First-principles data

PbMn7O12 in Im-3 / r²SCAN / compression modulus 208 GPa